Relaxed structures from a DFT study of Rh(CH2CHCH2)2 adsorbed on Rh(111) precovered with 3.8 I per nm²

They can include metastable forms and reference structures, such as a clean host or a free molecule. Learned potentials proposed many of the starting structures, and made any amorphous part.

A slab (I6Rh100), relaxed in rev-vdW-DF2 with the first 50 atoms held:
106
Lattice="13.4753 0 0 -6.7377 11.67 0 0 0 22.5" pbc="T T F"
Rh 0 1.556 6
Rh 2.695 1.556 6
Rh 5.39 1.556 6
Rh 8.085 1.556 6
Rh 10.78 1.556 6
Rh -1.347 3.89 6
Rh 1.348 3.89 6
Rh 4.043 3.89 6
Rh 6.738 3.89 6
Rh 9.433 3.89 6
Rh -2.695 6.224 6
Rh 0 6.224 6
Rh 2.695 6.224 6
Rh 5.39 6.224 6
Rh 8.085 6.224 6
Rh -4.043 8.558 6
Rh -1.347 8.558 6
Rh 1.348 8.558 6
Rh 4.043 8.558 6
Rh 6.738 8.558 6
Rh -5.39 10.892 6
Rh -2.695 10.892 6
Rh 0 10.892 6
Rh 2.695 10.892 6
Rh 5.39 10.892 6
Rh 1.348 0.778 8.2
Rh 4.043 0.778 8.2
Rh 6.738 0.778 8.2
Rh 9.433 0.778 8.2
Rh 12.128 0.778 8.2
Rh 0 3.112 8.2
Rh 2.695 3.112 8.2
Rh 5.39 3.112 8.2
Rh 8.085 3.112 8.2
Rh 10.78 3.112 8.2
Rh -1.347 5.446 8.2
Rh 1.348 5.446 8.2
Rh 4.043 5.446 8.2
Rh 6.738 5.446 8.2
Rh 9.433 5.446 8.2
Rh -2.695 7.78 8.2
Rh 0 7.78 8.2
Rh 2.695 7.78 8.2
Rh 5.39 7.78 8.2
Rh 8.085 7.78 8.2
Rh -4.043 10.114 8.2
Rh -1.347 10.114 8.2
Rh 1.348 10.114 8.2
Rh 4.043 10.114 8.2
Rh 6.738 10.114 8.2
Rh 2.697 0.006 10.381
Rh 8.085 0.006 10.381
Rh -1.347 2.343 10.372
Rh 1.352 2.335 10.359
Rh 4.044 2.335 10.362
Rh 6.738 2.334 10.361
Rh 9.428 2.337 10.358
Rh 0.007 4.667 10.379
Rh 2.698 4.668 10.362
Rh 5.39 4.668 10.403
Rh 8.085 4.668 10.361
Rh 10.775 4.665 10.381
Rh -4.034 7.007 10.39
Rh -1.347 7 10.36
Rh 1.339 7.007 10.391
Rh 4.044 7 10.362
Rh 6.738 7 10.362
Rh -2.694 9.336 10.358
Rh 0.002 9.336 10.36
Rh 2.7 9.331 10.379
Rh 5.391 9.331 10.359
Rh 8.082 9.331 10.381
Rh -6.728 11.664 10.371
Rh -1.347 11.66 10.39
Rh 4.035 11.665 10.372
Rh -0.022 1.544 12.523
Rh 5.387 1.544 12.523
Rh 10.799 1.545 12.522
Rh 2.682 6.232 12.522
Rh 8.094 6.233 12.523
Rh -1.351 8.56 12.523
Rh 5.39 10.918 12.523
Rh 2.688 1.537 12.552
Rh 8.091 1.537 12.553
Rh -1.348 3.841 12.562
Rh 1.324 3.895 12.552
Rh 4.071 3.907 12.558
Rh 6.707 3.908 12.557
Rh 9.452 3.895 12.553
Rh -2.729 6.242 12.56
Rh 0.033 6.243 12.56
Rh 5.39 6.191 12.558
Rh -4.042 8.52 12.559
Rh 1.347 8.519 12.56
Rh 4.027 8.576 12.552
Rh 6.751 8.573 12.552
Rh -5.433 10.917 12.565
Rh -2.662 10.91 12.559
Rh -0.033 10.913 12.56
Rh 2.737 10.917 12.562
I 2.699 3.119 14.727
I 8.067 3.122 14.729
I -1.354 5.46 14.719
I 5.386 7.773 14.727
I -4.039 10.112 14.721
I 1.332 10.113 14.719

A slab (I6Rh100), relaxed in rev-vdW-DF2 with the first 50 atoms held:
106
Lattice="13.4753 0 0 -6.7377 11.67 0 0 0 22.5" pbc="T T F"
Rh 0 1.556 6
Rh 2.695 1.556 6
Rh 5.39 1.556 6
Rh 8.085 1.556 6
Rh 10.78 1.556 6
Rh -1.347 3.89 6
Rh 1.348 3.89 6
Rh 4.043 3.89 6
Rh 6.738 3.89 6
Rh 9.433 3.89 6
Rh -2.695 6.224 6
Rh 0 6.224 6
Rh 2.695 6.224 6
Rh 5.39 6.224 6
Rh 8.085 6.224 6
Rh -4.043 8.558 6
Rh -1.347 8.558 6
Rh 1.348 8.558 6
Rh 4.043 8.558 6
Rh 6.738 8.558 6
Rh -5.39 10.892 6
Rh -2.695 10.892 6
Rh 0 10.892 6
Rh 2.695 10.892 6
Rh 5.39 10.892 6
Rh 1.348 0.778 8.2
Rh 4.043 0.778 8.2
Rh 6.738 0.778 8.2
Rh 9.433 0.778 8.2
Rh 12.128 0.778 8.2
Rh 0 3.112 8.2
Rh 2.695 3.112 8.2
Rh 5.39 3.112 8.2
Rh 8.085 3.112 8.2
Rh 10.78 3.112 8.2
Rh -1.347 5.446 8.2
Rh 1.348 5.446 8.2
Rh 4.043 5.446 8.2
Rh 6.738 5.446 8.2
Rh 9.433 5.446 8.2
Rh -2.695 7.78 8.2
Rh 0 7.78 8.2
Rh 2.695 7.78 8.2
Rh 5.39 7.78 8.2
Rh 8.085 7.78 8.2
Rh -4.043 10.114 8.2
Rh -1.347 10.114 8.2
Rh 1.348 10.114 8.2
Rh 4.043 10.114 8.2
Rh 6.738 10.114 8.2
Rh 2.694 0.007 10.378
Rh -1.347 2.344 10.372
Rh 1.351 2.333 10.36
Rh 4.051 2.329 10.379
Rh 6.738 2.341 10.38
Rh 9.422 2.328 10.369
Rh -2.694 4.669 10.359
Rh 0.005 4.665 10.377
Rh 2.697 4.666 10.36
Rh 5.383 4.665 10.378
Rh 8.084 4.672 10.357
Rh -4.043 7.002 10.403
Rh -1.348 7 10.359
Rh 1.34 6.996 10.372
Rh 4.051 7.006 10.389
Rh 6.74 7.001 10.361
Rh -5.388 9.334 10.361
Rh -2.699 9.335 10.357
Rh 0 9.348 10.369
Rh 2.7 9.334 10.36
Rh 5.391 9.336 10.361
Rh -1.354 11.666 10.38
Rh 1.355 11.665 10.378
Rh 4.046 11.667 10.36
Rh 6.738 11.661 10.389
Rh -0.025 1.552 12.522
Rh 10.781 1.577 12.521
Rh 1.321 3.905 12.548
Rh 9.436 3.871 12.52
Rh 2.686 6.247 12.522
Rh 1.33 8.546 12.521
Rh -1.33 8.564 12.52
Rh 6.731 8.562 12.52
Rh 2.686 1.536 12.552
Rh 5.374 1.566 12.55
Rh 8.131 1.577 12.561
Rh -1.352 3.846 12.564
Rh 4.055 3.908 12.552
Rh 6.747 3.875 12.552
Rh -2.721 6.239 12.552
Rh 0.036 6.25 12.564
Rh 5.353 6.246 12.563
Rh 8.117 6.24 12.556
Rh -4.041 8.522 12.556
Rh 4.036 8.521 12.561
Rh 0.004 10.842 12.561
Rh -5.428 10.913 12.563
Rh -2.678 10.891 12.552
Rh 2.679 10.901 12.55
Rh 5.419 10.916 12.561
I 6.743 0.775 14.723
I 2.666 3.129 14.73
I -1.37 5.459 14.716
I 6.745 5.472 14.728
I -4.062 10.095 14.729
I 4.046 10.112 14.721

A slab (I6Rh100), relaxed in rev-vdW-DF2 with the first 50 atoms held:
106
Lattice="13.4753 0 0 -6.7377 11.67 0 0 0 22.5" pbc="T T F"
Rh 0 1.556 6
Rh 2.695 1.556 6
Rh 5.39 1.556 6
Rh 8.085 1.556 6
Rh 10.78 1.556 6
Rh -1.347 3.89 6
Rh 1.348 3.89 6
Rh 4.043 3.89 6
Rh 6.738 3.89 6
Rh 9.433 3.89 6
Rh -2.695 6.224 6
Rh 0 6.224 6
Rh 2.695 6.224 6
Rh 5.39 6.224 6
Rh 8.085 6.224 6
Rh -4.043 8.558 6
Rh -1.347 8.558 6
Rh 1.348 8.558 6
Rh 4.043 8.558 6
Rh 6.738 8.558 6
Rh -5.39 10.892 6
Rh -2.695 10.892 6
Rh 0 10.892 6
Rh 2.695 10.892 6
Rh 5.39 10.892 6
Rh 1.348 0.778 8.2
Rh 4.043 0.778 8.2
Rh 6.738 0.778 8.2
Rh 9.433 0.778 8.2
Rh 12.128 0.778 8.2
Rh 0 3.112 8.2
Rh 2.695 3.112 8.2
Rh 5.39 3.112 8.2
Rh 8.085 3.112 8.2
Rh 10.78 3.112 8.2
Rh -1.347 5.446 8.2
Rh 1.348 5.446 8.2
Rh 4.043 5.446 8.2
Rh 6.738 5.446 8.2
Rh 9.433 5.446 8.2
Rh -2.695 7.78 8.2
Rh 0 7.78 8.2
Rh 2.695 7.78 8.2
Rh 5.39 7.78 8.2
Rh 8.085 7.78 8.2
Rh -4.043 10.114 8.2
Rh -1.347 10.114 8.2
Rh 1.348 10.114 8.2
Rh 4.043 10.114 8.2
Rh 6.738 10.114 8.2
Rh 5.389 0.005 10.38
Rh 10.787 0.006 10.386
Rh -1.343 2.334 10.371
Rh 1.344 2.332 10.361
Rh 4.041 2.333 10.357
Rh 6.735 2.337 10.358
Rh 9.436 2.333 10.358
Rh -0.01 4.665 10.372
Rh 2.702 4.672 10.389
Rh 5.391 4.668 10.361
Rh 8.082 4.666 10.399
Rh 10.779 4.667 10.358
Rh -1.349 7.014 10.371
Rh 1.351 7 10.359
Rh 4.043 7.004 10.363
Rh 6.738 7.003 10.359
Rh 9.429 7 10.357
Rh -5.389 9.338 10.371
Rh -2.702 9.332 10.381
Rh 0.007 9.331 10.378
Rh 2.699 9.334 10.36
Rh 5.391 9.334 10.404
Rh -6.736 11.667 10.359
Rh -4.036 11.659 10.38
Rh 1.338 11.663 10.371
Rh 8.084 1.535 12.519
Rh 2.686 1.565 12.512
Rh 1.342 3.893 12.521
Rh 9.403 3.905 12.545
Rh -2.675 6.231 12.521
Rh -0.016 6.212 12.521
Rh 5.379 6.223 12.52
Rh 8.086 6.184 12.549
Rh 2.689 10.911 12.523
Rh 5.388 1.539 12.552
Rh 10.761 1.53 12.556
Rh 0.016 1.582 12.564
Rh -1.309 3.916 12.565
Rh 3.997 3.904 12.56
Rh 6.763 3.902 12.554
Rh 2.684 6.182 12.56
Rh -1.343 8.509 12.561
Rh -4.026 8.559 12.554
Rh 1.329 8.566 12.552
Rh 4.065 8.575 12.561
Rh 6.706 8.556 12.553
Rh -5.374 10.901 12.561
Rh -2.726 10.915 12.559
Rh 0.04 10.912 12.561
Rh 5.366 10.889 12.577
I 0.02 0.021 14.745
I 5.376 3.127 14.723
I 10.735 3.169 14.718
I 8.085 7.712 14.729
I 2.697 7.771 14.723
I -1.355 10.117 14.718

A slab (I6Rh100), relaxed in rev-vdW-DF2 with the first 50 atoms held:
106
Lattice="13.4753 0 0 -6.7377 11.67 0 0 0 22.5" pbc="T T F"
Rh 0 1.556 6
Rh 2.695 1.556 6
Rh 5.39 1.556 6
Rh 8.085 1.556 6
Rh 10.78 1.556 6
Rh -1.347 3.89 6
Rh 1.348 3.89 6
Rh 4.043 3.89 6
Rh 6.738 3.89 6
Rh 9.433 3.89 6
Rh -2.695 6.224 6
Rh 0 6.224 6
Rh 2.695 6.224 6
Rh 5.39 6.224 6
Rh 8.085 6.224 6
Rh -4.043 8.558 6
Rh -1.347 8.558 6
Rh 1.348 8.558 6
Rh 4.043 8.558 6
Rh 6.738 8.558 6
Rh -5.39 10.892 6
Rh -2.695 10.892 6
Rh 0 10.892 6
Rh 2.695 10.892 6
Rh 5.39 10.892 6
Rh 1.348 0.778 8.2
Rh 4.043 0.778 8.2
Rh 6.738 0.778 8.2
Rh 9.433 0.778 8.2
Rh 12.128 0.778 8.2
Rh 0 3.112 8.2
Rh 2.695 3.112 8.2
Rh 5.39 3.112 8.2
Rh 8.085 3.112 8.2
Rh 10.78 3.112 8.2
Rh -1.347 5.446 8.2
Rh 1.348 5.446 8.2
Rh 4.043 5.446 8.2
Rh 6.738 5.446 8.2
Rh 9.433 5.446 8.2
Rh -2.695 7.78 8.2
Rh 0 7.78 8.2
Rh 2.695 7.78 8.2
Rh 5.39 7.78 8.2
Rh 8.085 7.78 8.2
Rh -4.043 10.114 8.2
Rh -1.347 10.114 8.2
Rh 1.348 10.114 8.2
Rh 4.043 10.114 8.2
Rh 6.738 10.114 8.2
Rh 4.041 2.333 10.349
Rh -0.001 0 10.405
Rh 8.094 0 10.385
Rh 10.785 0.002 10.37
Rh 1.344 2.331 10.357
Rh 6.744 2.341 10.383
Rh 9.434 2.333 10.358
Rh 12.128 2.328 10.372
Rh -2.69 4.661 10.385
Rh -0.002 4.673 10.376
Rh 2.686 4.665 10.367
Rh 5.396 4.669 10.357
Rh 8.092 4.67 10.373
Rh -1.349 7.001 10.362
Rh 1.345 7.004 10.358
Rh 4.049 7.005 10.382
Rh 6.738 7.002 10.358
Rh 9.424 7.006 10.392
Rh -5.39 9.337 10.361
Rh -2.692 9.331 10.379
Rh 0 9.334 10.361
Rh 2.69 9.334 10.376
Rh 5.392 9.338 10.357
Rh -4.044 11.666 10.36
Rh -1.354 11.664 10.371
Rh 2.721 1.573 12.521
Rh 5.377 1.557 12.521
Rh 4.029 3.871 12.517
Rh -2.711 6.22 12.524
Rh 2.707 6.208 12.515
Rh 5.347 6.235 12.55
Rh 4.041 8.513 12.549
Rh 1.361 8.569 12.548
Rh 6.734 8.557 12.521
Rh -0.011 10.914 12.523
Rh 0.008 1.526 12.557
Rh 8.05 1.542 12.575
Rh 10.777 1.556 12.556
Rh -1.364 3.921 12.554
Rh 1.396 3.909 12.556
Rh 6.708 3.859 12.557
Rh 9.441 3.905 12.566
Rh 0.001 6.206 12.55
Rh 8.113 6.245 12.562
Rh -4.043 8.522 12.563
Rh -1.369 8.575 12.552
Rh -5.415 10.911 12.554
Rh -2.658 10.924 12.566
Rh 2.658 10.891 12.554
Rh 5.42 10.903 12.557
I 9.393 2.331 14.749
I 0.064 3.115 14.721
I 6.683 5.496 14.718
I -0.005 7.784 14.727
I -4.058 10.132 14.719
I 4.072 10.053 14.724

A slab (C6H10I6Rh101), relaxed in rev-vdW-DF2 with the first 50 atoms held:
123
Lattice="13.4753 0 0 -6.7377 11.67 0 0 0 25" pbc="T T F"
Rh 0 1.556 6
Rh 2.695 1.556 6
Rh 5.39 1.556 6
Rh 8.085 1.556 6
Rh 10.78 1.556 6
Rh -1.347 3.89 6
Rh 1.348 3.89 6
Rh 4.043 3.89 6
Rh 6.738 3.89 6
Rh 9.433 3.89 6
Rh -2.695 6.224 6
Rh 0 6.224 6
Rh 2.695 6.224 6
Rh 5.39 6.224 6
Rh 8.085 6.224 6
Rh -4.043 8.558 6
Rh -1.347 8.558 6
Rh 1.348 8.558 6
Rh 4.043 8.558 6
Rh 6.738 8.558 6
Rh -5.39 10.892 6
Rh -2.695 10.892 6
Rh 0 10.892 6
Rh 2.695 10.892 6
Rh 5.39 10.892 6
Rh 1.348 0.778 8.2
Rh 4.043 0.778 8.2
Rh 6.738 0.778 8.2
Rh 9.433 0.778 8.2
Rh 12.128 0.778 8.2
Rh 0 3.112 8.2
Rh 2.695 3.112 8.2
Rh 5.39 3.112 8.2
Rh 8.085 3.112 8.2
Rh 10.78 3.112 8.2
Rh -1.347 5.446 8.2
Rh 1.348 5.446 8.2
Rh 4.043 5.446 8.2
Rh 6.738 5.446 8.2
Rh 9.433 5.446 8.2
Rh -2.695 7.78 8.2
Rh 0 7.78 8.2
Rh 2.695 7.78 8.2
Rh 5.39 7.78 8.2
Rh 8.085 7.78 8.2
Rh -4.043 10.114 8.2
Rh -1.347 10.114 8.2
Rh 1.348 10.114 8.2
Rh 4.043 10.114 8.2
Rh 6.738 10.114 8.2
Rh 0.011 9.334 10.348
Rh 0 -0.001 10.357
Rh 2.703 0.002 10.397
Rh -1.341 2.341 10.376
Rh 1.343 2.334 10.371
Rh 4.042 2.335 10.353
Rh 6.74 2.33 10.363
Rh 9.438 2.329 10.351
Rh 0.014 4.677 10.386
Rh 2.695 4.678 10.37
Rh 5.392 4.663 10.395
Rh 8.087 4.675 10.371
Rh 10.78 4.661 10.366
Rh -4.029 7.002 10.367
Rh -1.335 7.011 10.364
Rh 1.327 6.99 10.413
Rh 4.035 7.006 10.36
Rh 6.735 7.001 10.366
Rh -5.386 9.342 10.368
Rh -2.699 9.343 10.375
Rh 2.698 9.344 10.388
Rh 5.391 9.333 10.391
Rh -1.35 11.666 10.35
Rh 1.351 11.668 10.39
Rh 4.033 11.657 10.384
Rh 2.706 1.536 12.536
Rh 5.399 1.54 12.521
Rh 8.096 1.522 12.546
Rh 10.781 1.568 12.509
Rh -1.343 3.872 12.534
Rh 1.333 3.904 12.547
Rh 4.077 3.887 12.543
Rh 9.466 3.898 12.545
Rh -2.695 6.227 12.518
Rh 8.095 6.204 12.541
Rh 1.364 8.548 12.537
Rh -3.999 8.57 12.545
Rh -1.354 8.559 12.539
Rh 6.726 8.566 12.539
Rh 0.004 10.933 12.515
Rh -0.02 1.571 12.563
Rh 6.714 3.904 12.552
Rh 2.674 6.231 12.563
Rh 5.393 6.208 12.557
Rh 4.037 8.582 12.56
Rh -5.38 10.9 12.56
Rh -2.694 10.894 12.582
Rh 5.372 10.886 12.555
Rh -0.021 6.246 12.738
Rh 2.682 10.896 12.699
C -1.149 5.426 14.447
Rh 0.209 9.271 14.594
I 2.726 3.1 14.735
I 8.085 3.12 14.729
H -0.993 4.343 14.651
H -2.184 5.739 14.687
I 8.166 7.745 14.735
I 13.432 0.012 14.756
I 4.06 7.007 14.76
C 2.846 10.944 14.812
C -0.122 6.319 14.937
H 9.976 0.295 14.96
H 3.609 10.193 15.058
I -1.994 10.87 15.105
H 0.844 5.879 15.208
C 1.59 10.742 15.539
C -0.494 7.551 15.639
H -1.582 7.704 15.684
H 0.966 11.634 15.665
C 1.34 9.632 16.377
H 2.116 8.871 16.506
H -0.047 7.592 16.64
H 0.645 9.736 17.215

A slab (C6H10I6Rh101), relaxed in rev-vdW-DF2 with the first 50 atoms held:
123
Lattice="13.4753 0 0 -6.7377 11.67 0 0 0 25" pbc="T T F"
Rh 0 1.556 6
Rh 2.695 1.556 6
Rh 5.39 1.556 6
Rh 8.085 1.556 6
Rh 10.78 1.556 6
Rh -1.347 3.89 6
Rh 1.348 3.89 6
Rh 4.043 3.89 6
Rh 6.738 3.89 6
Rh 9.433 3.89 6
Rh -2.695 6.224 6
Rh 0 6.224 6
Rh 2.695 6.224 6
Rh 5.39 6.224 6
Rh 8.085 6.224 6
Rh -4.043 8.558 6
Rh -1.347 8.558 6
Rh 1.348 8.558 6
Rh 4.043 8.558 6
Rh 6.738 8.558 6
Rh -5.39 10.892 6
Rh -2.695 10.892 6
Rh 0 10.892 6
Rh 2.695 10.892 6
Rh 5.39 10.892 6
Rh 1.348 0.778 8.2
Rh 4.043 0.778 8.2
Rh 6.738 0.778 8.2
Rh 9.433 0.778 8.2
Rh 12.128 0.778 8.2
Rh 0 3.112 8.2
Rh 2.695 3.112 8.2
Rh 5.39 3.112 8.2
Rh 8.085 3.112 8.2
Rh 10.78 3.112 8.2
Rh -1.347 5.446 8.2
Rh 1.348 5.446 8.2
Rh 4.043 5.446 8.2
Rh 6.738 5.446 8.2
Rh 9.433 5.446 8.2
Rh -2.695 7.78 8.2
Rh 0 7.78 8.2
Rh 2.695 7.78 8.2
Rh 5.39 7.78 8.2
Rh 8.085 7.78 8.2
Rh -4.043 10.114 8.2
Rh -1.347 10.114 8.2
Rh 1.348 10.114 8.2
Rh 4.043 10.114 8.2
Rh 6.738 10.114 8.2
Rh -1.342 6.997 10.344
Rh 0.006 0.012 10.38
Rh 8.091 0.002 10.381
Rh -1.344 2.34 10.367
Rh 1.359 2.328 10.376
Rh 4.04 2.333 10.38
Rh 6.74 2.328 10.357
Rh 9.439 2.333 10.371
Rh -2.695 4.666 10.397
Rh 0.006 4.677 10.377
Rh 2.685 4.665 10.381
Rh 5.392 4.659 10.376
Rh 8.087 4.676 10.375
Rh -4.039 7.003 10.368
Rh 1.35 7.013 10.407
Rh 4.036 7.005 10.352
Rh 6.728 6.998 10.374
Rh -5.385 9.335 10.353
Rh -2.702 9.347 10.39
Rh 0.004 9.338 10.366
Rh 2.679 9.336 10.377
Rh 5.394 9.337 10.377
Rh -4.03 11.661 10.373
Rh -1.353 11.659 10.379
Rh 4.045 11.666 10.355
Rh 0.034 1.529 12.542
Rh 5.389 1.55 12.512
Rh 10.784 1.56 12.549
Rh 4.042 3.849 12.548
Rh -1.376 3.899 12.543
Rh 1.372 3.896 12.55
Rh 6.714 3.896 12.544
Rh 5.397 6.24 12.544
Rh 8.078 6.208 12.545
Rh 2.659 6.254 12.549
Rh -1.37 8.544 12.468
Rh 4.032 8.563 12.504
Rh -5.383 10.891 12.505
Rh 0.01 10.908 12.544
Rh 2.744 1.512 12.621
Rh 8.067 1.519 12.551
Rh 9.454 3.901 12.557
Rh -2.709 6.214 12.558
Rh 0 6.255 12.575
Rh -4.037 8.587 12.55
Rh 6.699 8.578 12.55
Rh 2.681 10.896 12.552
Rh 5.424 10.879 12.557
Rh 1.361 8.588 12.769
Rh -2.659 10.877 12.777
C 3.159 1.122 14.65
I 8.039 3.114 14.736
I -0.02 3.172 14.73
I 4.04 5.432 14.73
I 7.996 7.805 14.741
Rh -0.842 9.759 14.669
I -1.475 6.951 14.812
H 2.928 8.784 14.849
C -3.223 11.373 14.832
I 4.178 11.668 14.75
C 1.83 8.649 14.862
H -4.097 10.712 14.944
H 3.937 1.821 14.993
H 2.176 1.38 15.075
H 1.571 7.653 15.248
H 1.556 10.744 15.436
C 1.141 9.74 15.56
C -2.108 11.018 15.724
H 5.23 0.216 16.041
C 0.178 9.544 16.57
H -2.427 10.416 16.59
H 0.01 8.544 16.98
H -0.061 10.37 17.242

A slab (C6H10I6Rh101), relaxed in rev-vdW-DF2 with the first 50 atoms held:
123
Lattice="13.4753 0 0 -6.7377 11.67 0 0 0 25" pbc="T T F"
Rh 0 1.556 6
Rh 2.695 1.556 6
Rh 5.39 1.556 6
Rh 8.085 1.556 6
Rh 10.78 1.556 6
Rh -1.347 3.89 6
Rh 1.348 3.89 6
Rh 4.043 3.89 6
Rh 6.738 3.89 6
Rh 9.433 3.89 6
Rh -2.695 6.224 6
Rh 0 6.224 6
Rh 2.695 6.224 6
Rh 5.39 6.224 6
Rh 8.085 6.224 6
Rh -4.043 8.558 6
Rh -1.347 8.558 6
Rh 1.348 8.558 6
Rh 4.043 8.558 6
Rh 6.738 8.558 6
Rh -5.39 10.892 6
Rh -2.695 10.892 6
Rh 0 10.892 6
Rh 2.695 10.892 6
Rh 5.39 10.892 6
Rh 1.348 0.778 8.2
Rh 4.043 0.778 8.2
Rh 6.738 0.778 8.2
Rh 9.433 0.778 8.2
Rh 12.128 0.778 8.2
Rh 0 3.112 8.2
Rh 2.695 3.112 8.2
Rh 5.39 3.112 8.2
Rh 8.085 3.112 8.2
Rh 10.78 3.112 8.2
Rh -1.347 5.446 8.2
Rh 1.348 5.446 8.2
Rh 4.043 5.446 8.2
Rh 6.738 5.446 8.2
Rh 9.433 5.446 8.2
Rh -2.695 7.78 8.2
Rh 0 7.78 8.2
Rh 2.695 7.78 8.2
Rh 5.39 7.78 8.2
Rh 8.085 7.78 8.2
Rh -4.043 10.114 8.2
Rh -1.347 10.114 8.2
Rh 1.348 10.114 8.2
Rh 4.043 10.114 8.2
Rh 6.738 10.114 8.2
Rh -1.347 7.001 10.342
Rh 2.7 0.001 10.391
Rh 1.346 2.333 10.372
Rh 4.048 2.332 10.365
Rh 6.742 2.327 10.385
Rh 9.436 2.337 10.366
Rh 12.125 2.329 10.383
Rh -2.694 4.667 10.376
Rh -0.001 4.664 10.377
Rh 2.69 4.672 10.355
Rh 5.386 4.673 10.389
Rh 8.087 4.67 10.355
Rh -4.048 7.011 10.38
Rh 1.343 7.016 10.369
Rh 4.042 7.005 10.35
Rh 6.747 7.005 10.363
Rh -5.38 9.331 10.399
Rh -2.698 9.331 10.393
Rh 0.005 9.332 10.383
Rh 2.692 9.336 10.397
Rh 5.393 9.34 10.371
Rh -6.732 11.667 10.359
Rh -1.346 11.659 10.359
Rh 1.346 11.662 10.367
Rh 4.048 11.662 10.37
Rh 2.694 1.548 12.54
Rh 8.072 1.563 12.531
Rh 10.802 1.596 12.546
Rh -1.353 3.91 12.537
Rh 4.061 3.912 12.545
Rh 6.708 3.877 12.542
Rh -2.692 6.239 12.536
Rh 2.669 6.231 12.507
Rh 5.368 6.198 12.54
Rh -1.34 8.552 12.533
Rh 4.014 8.57 12.53
Rh 6.766 8.552 12.534
Rh 2.697 10.863 12.544
Rh -0.017 1.583 12.562
Rh 5.396 1.562 12.558
Rh 1.301 3.926 12.56
Rh 9.457 3.917 12.564
Rh 0.009 6.217 12.558
Rh 8.098 6.231 12.555
Rh -5.372 10.887 12.557
Rh -2.708 10.879 12.559
Rh 0.005 10.867 12.557
Rh 5.39 10.895 12.555
Rh 1.337 8.536 12.665
Rh -4.027 8.554 12.688
Rh -1.368 7.033 14.648
I 9.46 0.771 14.728
I 2.697 3.232 14.734
I 5.352 7.754 14.733
I 0.05 0.014 14.755
I 7.976 4.533 14.752
H 2.386 7.642 14.843
C 1.584 8.392 14.755
C -4.072 8.621 14.789
I -1.348 11.663 14.762
H 8.318 8.576 14.98
H 1.966 9.389 15.017
H -3.673 9.596 15.1
H 9.571 6.536 15.386
C -3.379 7.493 15.429
H 0.905 5.906 15.621
C 0.437 8.01 15.586
C 0.24 6.682 16.018
H -0.032 8.826 16.142
C -2.4 7.63 16.431
H -2.09 8.63 16.753
H -0.187 6.472 17
H -2.303 6.844 17.185

A slab (C6H10I6Rh101), relaxed in rev-vdW-DF2 with the first 50 atoms held:
123
Lattice="13.4753 0 0 -6.7377 11.67 0 0 0 25" pbc="T T F"
Rh 0 1.556 6
Rh 2.695 1.556 6
Rh 5.39 1.556 6
Rh 8.085 1.556 6
Rh 10.78 1.556 6
Rh -1.347 3.89 6
Rh 1.348 3.89 6
Rh 4.043 3.89 6
Rh 6.738 3.89 6
Rh 9.433 3.89 6
Rh -2.695 6.224 6
Rh 0 6.224 6
Rh 2.695 6.224 6
Rh 5.39 6.224 6
Rh 8.085 6.224 6
Rh -4.043 8.558 6
Rh -1.347 8.558 6
Rh 1.348 8.558 6
Rh 4.043 8.558 6
Rh 6.738 8.558 6
Rh -5.39 10.892 6
Rh -2.695 10.892 6
Rh 0 10.892 6
Rh 2.695 10.892 6
Rh 5.39 10.892 6
Rh 1.348 0.778 8.2
Rh 4.043 0.778 8.2
Rh 6.738 0.778 8.2
Rh 9.433 0.778 8.2
Rh 12.128 0.778 8.2
Rh 0 3.112 8.2
Rh 2.695 3.112 8.2
Rh 5.39 3.112 8.2
Rh 8.085 3.112 8.2
Rh 10.78 3.112 8.2
Rh -1.347 5.446 8.2
Rh 1.348 5.446 8.2
Rh 4.043 5.446 8.2
Rh 6.738 5.446 8.2
Rh 9.433 5.446 8.2
Rh -2.695 7.78 8.2
Rh 0 7.78 8.2
Rh 2.695 7.78 8.2
Rh 5.39 7.78 8.2
Rh 8.085 7.78 8.2
Rh -4.043 10.114 8.2
Rh -1.347 10.114 8.2
Rh 1.348 10.114 8.2
Rh 4.043 10.114 8.2
Rh 6.738 10.114 8.2
Rh 9.435 2.327 10.35
Rh -1.349 11.668 10.344
Rh 2.696 0.007 10.383
Rh 8.091 0 10.398
Rh 13.472 0 10.354
Rh -1.343 2.343 10.375
Rh 1.342 2.337 10.367
Rh 4.048 2.336 10.36
Rh 6.738 2.328 10.368
Rh 0.014 4.68 10.383
Rh 2.695 4.68 10.368
Rh 5.392 4.661 10.394
Rh 8.086 4.674 10.372
Rh 10.779 4.662 10.366
Rh -4.029 7 10.365
Rh -1.336 7.013 10.362
Rh 1.328 6.994 10.418
Rh 4.035 7.005 10.359
Rh 6.736 7 10.365
Rh -5.387 9.34 10.367
Rh -2.697 9.339 10.375
Rh 0.011 9.338 10.354
Rh 2.696 9.344 10.395
Rh 5.39 9.332 10.39
Rh 4.034 11.657 10.382
Rh 2.69 1.542 12.531
Rh 8.106 1.529 12.543
Rh 10.78 1.566 12.508
Rh -1.344 3.872 12.534
Rh 1.33 3.906 12.541
Rh 4.07 3.892 12.543
Rh 9.467 3.9 12.542
Rh -2.694 6.23 12.517
Rh 8.097 6.204 12.541
Rh -3.998 8.567 12.548
Rh 1.349 8.553 12.54
Rh 6.727 8.564 12.536
Rh -2.729 10.881 12.533
Rh 0.01 10.92 12.54
Rh -0.023 1.57 12.56
Rh 5.39 1.55 12.55
Rh 6.714 3.901 12.555
Rh 2.676 6.232 12.564
Rh 5.399 6.206 12.552
Rh -1.348 8.561 12.562
Rh 4.04 8.576 12.559
Rh -5.385 10.9 12.555
Rh 5.373 10.886 12.551
Rh -0.018 6.244 12.737
Rh 2.694 10.893 12.709
C -1.16 5.414 14.438
H -1.04 4.322 14.632
I 2.709 3.111 14.738
I 8.112 3.131 14.736
H -2.183 5.756 14.69
I 8.178 7.752 14.739
Rh 0.293 9.248 14.666
I 13.447 0.014 14.756
I 4.095 6.972 14.756
C 2.94 10.881 14.824
I -1.498 11.387 14.781
C -0.094 6.265 14.917
H 10.049 0.238 14.979
H 3.738 10.146 14.995
H 0.85 5.78 15.189
C -0.408 7.507 15.638
C 1.751 10.62 15.639
H -1.492 7.709 15.674
H 1.168 11.509 15.903
H 2.301 8.664 16.414
C 1.534 9.444 16.391
H 0.022 7.49 16.649
H 0.891 9.488 17.275
